DFT results

When Tl4PoBr2 in I-42d is calculated with r2SCAN+rVV10, the principal component of the electric field gradient at the thallium site is -12.1 ×10²¹ V/m², the asymmetry parameter η of the Tl EFG tensor is 0.85, the principal component of the electric field gradient at the polonium site is -3.10 ×10²¹ V/m², the asymmetry parameter η of the Po EFG tensor is 0.00, the principal component of the electric field gradient at the bromine site is 1.36 ×10²¹ V/m² and the asymmetry parameter η of the Br EFG tensor is 0.31. We ran r2SCAN on Rh$_3$PrB in Pm$\bar{3}$m, No. 221 and found that its principal component of the electric field gradient at the praseodymium site is 0.00 ×10²¹ V/m², its principal component of the electric field gradient at the rhodium site is -4.29 ×10²¹ V/m², its asymmetry parameter η of the Rh EFG tensor is 0.00 and its principal component of the electric field gradient at the boron site is 0.00 ×10²¹ V/m². We ran r2SCAN on Pt$_2$LaGeSb in P2$_1$/m, No. 11 and found that its principal component of the electric field gradient at the lanthanum site is -3.98 ×10²¹ V/m², its asymmetry parameter η of the La EFG tensor is 0.39, its La NQCC (absolute value) is 19.8 MHz, its highest nuclear quadrupole resonance frequency of lanthanum is 4.18 MHz, its principal component of the electric field gradient at the germanium site is -6.03 ×10²¹ V/m² and its asymmetry parameter η of the Ge EFG tensor is 0.19. We ran r2SCAN on Sc$_6$SeO$_{12}$ in R$\bar{3}$, No. 148 and found that its principal component of the electric field gradient at the scandium site is -6.51 ×10²¹ V/m², its asymmetry parameter η of the Sc EFG tensor is 0.16, its Sc NQCC (absolute value) is 34.6 MHz, its highest nuclear quadrupole resonance frequency of scandium is 7.40 MHz, its principal component of the electric field gradient at the selenium site is -0.182 ×10²¹ V/m² and its asymmetry parameter η of the Se EFG tensor is 0.00. We ran r2SCAN on Ga$_2$Ca$_4$Ge$_5$ in P2/m, No. 10 and found that its principal component of the electric field gradient at the gallium site is 5.52 ×10²¹ V/m², its asymmetry parameter η of the Ga EFG tensor is 0.95, its Ga NQCC (absolute value) is 22.8 MHz and its highest nuclear quadrupole resonance frequency of gallium is 13.0 MHz. When La2Ga5Al3 in Ibam is calculated with r2SCAN, the principal component of the electric field gradient at the lanthanum site is 2.38 ×10²¹ V/m², the asymmetry parameter η of the La EFG tensor is 0.16, the La NQCC (absolute value) is 11.9 MHz and the highest nuclear quadrupole resonance frequency of lanthanum is 2.53 MHz. When Os$_3$Pu$_2$Si in R$\bar{3}$m, No. 166 is calculated with r2SCAN, the principal component of the electric field gradient at the silicon site is -1.56 ×10²¹ V/m² and the asymmetry parameter η of the Si EFG tensor is 0.00. When Al$_3$NiCa$_2$ in R$\bar{3}$m, No. 166 is calculated with r2SCAN, the principal component of the electric field gradient at the calcium site is 0.33 ×10²¹ V/m², the asymmetry parameter η of the Ca EFG tensor is 0.00, the Ca NQCC (absolute value) is 0.328 MHz, the highest nuclear quadrupole resonance frequency of calcium is 0.070 MHz, the principal component of the electric field gradient at the nickel site is 1.54 ×10²¹ V/m² and the asymmetry parameter η of the Ni EFG tensor is 0.00. When CsTl2Sn2Cl7 in Imm2 is calculated with r2SCAN+rVV10, the principal component of the electric field gradient at the tin site is -11.9 ×10²¹ V/m² and the asymmetry parameter η of the Sn EFG tensor is 0.23. We ran r2SCAN on Zr2RhZn2In6 in P4/mmm and found that its principal component of the electric field gradient at the zinc site is 4.82 ×10²¹ V/m², its asymmetry parameter η of the Zn EFG tensor is 0.13, its Zn NQCC (absolute value) is 14.2 MHz and its highest nuclear quadrupole resonance frequency of zinc is 4.25 MHz. When Ni$_2$SiO$_4$ olivine is calculated with r2SCAN+U, the principal component of the electric field gradient at the silicon site is -1.70 ×10²¹ V/m² and the asymmetry parameter η of the Si EFG tensor is 0.83. We ran r2SCAN on BiGa$_2$Ca$_5$ in I4/mcm, No. 140 and found that its principal component of the electric field gradient at the gallium site is 4.90 ×10²¹ V/m², its asymmetry parameter η of the Ga EFG tensor is 0.02, its Ga NQCC (absolute value) is 20.2 MHz, its highest nuclear quadrupole resonance frequency of gallium is 10.1 MHz, its principal component of the electric field gradient at the bismuth site is -2.50 ×10²¹ V/m² and its asymmetry parameter η of the Bi EFG tensor is 0.00. We ran r2SCAN on SnPd$_5$La in P4/mmm, No. 123 and found that its principal component of the electric field gradient at the lanthanum site is -2.29 ×10²¹ V/m², its asymmetry parameter η of the La EFG tensor is 0.00, its La NQCC (absolute value) is 11.4 MHz, its highest nuclear quadrupole resonance frequency of lanthanum is 2.45 MHz, its principal component of the electric field gradient at the tin site is -2.65 ×10²¹ V/m² and its asymmetry parameter η of the Sn EFG tensor is 0.00. When BaRhS$_2$O$_8$ in P$\bar{1}$, No. 2 is calculated with r2SCAN, the principal component of the electric field gradient at the sulfur site is -1.75 ×10²¹ V/m², the asymmetry parameter η of the S EFG tensor is 0.55, the S NQCC (absolute value) is 2.94 MHz and the highest nuclear quadrupole resonance frequency of sulfur is 1.55 MHz. We ran r2SCAN on NASICON-type KZr$_2$As$_3$O$_{12}$ and found that its principal component of the electric field gradient at the potassium site is -3.06 ×10²¹ V/m², its asymmetry parameter η of the K EFG tensor is 0.00, its K NQCC (absolute value) is 4.46 MHz, its highest nuclear quadrupole resonance frequency of potassium is 2.23 MHz, its principal component of the electric field gradient at the zirconium site is -1.28 ×10²¹ V/m² and its asymmetry parameter η of the Zr EFG tensor is 0.00. When Ca2La3Pd4 in P21/c is calculated with r2SCAN, the principal component of the electric field gradient at the calcium site is 1.16 ×10²¹ V/m², the asymmetry parameter η of the Ca EFG tensor is 0.69, the Ca NQCC (absolute value) is 1.15 MHz and the highest nuclear quadrupole resonance frequency of calcium is 0.233 MHz. We ran r2SCAN on La2MgP2 in P4/mbm and found that its principal component of the electric field gradient at the lanthanum site is -11.5 ×10²¹ V/m², its asymmetry parameter η of the La EFG tensor is 0.19, its La NQCC (absolute value) is 57.2 MHz, its highest nuclear quadrupole resonance frequency of lanthanum is 12.2 MHz, its principal component of the electric field gradient at the magnesium site is -1.01 ×10²¹ V/m² and its asymmetry parameter η of the Mg EFG tensor is 0.00. When Ga$_3$Mo$_4$Y$_2$C$_3$ in C2/c, No. 15 is calculated with r2SCAN, the principal component of the electric field gradient at the yttrium site is -2.35 ×10²¹ V/m² and the asymmetry parameter η of the Y EFG tensor is 0.66. We ran r2SCAN on Ga$_2$CuRuLa in P4/nmm, No. 129 and found that its principal component of the electric field gradient at the lanthanum site is -3.92 ×10²¹ V/m², its asymmetry parameter η of the La EFG tensor is 0.00, its La NQCC (absolute value) is 19.5 MHz, its highest nuclear quadrupole resonance frequency of lanthanum is 4.18 MHz, its principal component of the electric field gradient at the ruthenium site is 12.1 ×10²¹ V/m² and its asymmetry parameter η of the Ru EFG tensor is 0.00. When Pb$_3$Zr$_5$Se in P6$_3$/mcm, No. 193 is calculated with r2SCAN, the principal component of the electric field gradient at the lead site is 25.6 ×10²¹ V/m², the asymmetry parameter η of the Pb EFG tensor is 0.53, the principal component of the electric field gradient at the selenium site is -6.98 ×10²¹ V/m² and the asymmetry parameter η of the Se EFG tensor is 0.00. We ran r2SCAN on Ti2MoNi in P4/mmm and found that its principal component of the electric field gradient at the titanium site is 1.87 ×10²¹ V/m², its asymmetry parameter η of the Ti EFG tensor is 0.00, its Ti NQCC (absolute value) is 11.2 MHz, its highest nuclear quadrupole resonance frequency of titanium is 2.39 MHz, its principal component of the electric field gradient at the molybdenum site is 6.04 ×10²¹ V/m² and its asymmetry parameter η of the Mo EFG tensor is 0.00. When SnRh$_4$La$_2$Ge$_3$ in P$\bar{4}$m2, No. 115 is calculated with r2SCAN, the principal component of the electric field gradient at the lanthanum site is 5.84 ×10²¹ V/m², the asymmetry parameter η of the La EFG tensor is 0.26, the La NQCC (absolute value) is 29.1 MHz, the highest nuclear quadrupole resonance frequency of lanthanum is 6.19 MHz, the principal component of the electric field gradient at the tin site is -14.2 ×10²¹ V/m² and the asymmetry parameter η of the Sn EFG tensor is 0.00. When Sc4Rh2PdGa in R-3m is calculated with r2SCAN, the principal component of the electric field gradient at the gallium site is 0.48 ×10²¹ V/m², the asymmetry parameter η of the Ga EFG tensor is 0.00, the Ga NQCC (absolute value) is 1.97 MHz and the highest nuclear quadrupole resonance frequency of gallium is 0.984 MHz. When K$_2$UB$_2$O$_6$ in R$\bar{3}$m, No. 166 is calculated with r2SCAN+U, the principal component of the electric field gradient at the potassium site is 1.82 ×10²¹ V/m², the asymmetry parameter η of the K EFG tensor is 0.01, the K NQCC (absolute value) is 2.65 MHz, the highest nuclear quadrupole resonance frequency of potassium is 1.33 MHz, the principal component of the electric field gradient at the boron site is 2.68 ×10²¹ V/m² and the asymmetry parameter η of the B EFG tensor is 0.02.